monoclinic Cu2HfSe3 (P21/m, no. 11) by B1WC → median of the optical transition energies 4.563 eV
tetragonal Pb4SnS5 (I4/m, no. 87), (100) surface plane, 9.3 Å thick film by r²SCAN+rVV10 (remark: doubtful: the cells may differ in a second way, such as a distortion that only some of them made, so their differences needn't come from the stated change) → electron affinity (EA) 3.38 eV
BaSiO3 (P212121), Lu substituting for Ba, 12.5% Lu by HSE → calculated maximum bandgap in the neighbourhood of the Fermi energy 5.486 eV, calculated highest occupied to lowest unoccupied eigenvalue gap 0.000 eV
YGaAl2N4 (Pm), Pb substituting for Ga, 1 in 4 by r²SCAN+rVV10 → substitution energy 3.90 eV
tetragonal TiPd3Zn2 (P4/mmm, no. 123) by DFT-LDA → N(E) within ~0.2 eV of EF 0.600 states/eV per atom, maximum local spin moment 0.000 Bohr magnetons
hexagonal ordered W0.25Mo0.75Se1.5Te0.5 (P-6m2, no. 187), neutral W_Mo center (site 1 of 2), 36-atom supercell by r²SCAN+rVV10 → calculated maximum bandgap in the neighbourhood of the Fermi energy 0.623 eV, calculated highest occupied to lowest unoccupied eigenvalue gap 0.623 eV
tetragonal AgGa2AsSe2 (I-4m2, no. 119), Sn_Ga center, 1 in every 10 substituted by GGA-PBEsol (remark: doubtful: the moment doesn't fit the electron count, so bands are partly filled on this k-mesh) → M_tot per cell 0.752 Bohr magnetons, maximum local spin moment 0.108 Bohr magnetons
hexagonal ordered SrAuP0.5As0.5 (P-6m2, no. 187), neutral P_As center, 24-atom supercell by HSE → calculated highest occupied to lowest unoccupied eigenvalue gap 0.000 eV
Ti2Nb3CN4 (P-6m2), neutral C vacancy, 40-atom cell by rev-vdW-DF2 → N(E) within ~0.4 eV of EF 0.451 states/eV per atom
Mn5Si3-type pentatitanium trisilicide by TM → N(E) within ~0.4 eV of EF 0.694 states/eV per atom
hexagonal CoMoP2 (P63/mmc, no. 194) by PET-OMat-S (machine-learned potential) → cell volume per atom 13.2 Å³ per atom
Sc6Sn2Si (P31m), Ti substituting for Sc (12-fold site), 1 in 18 by GGA-PBEsol → substitution energy 0.30 eV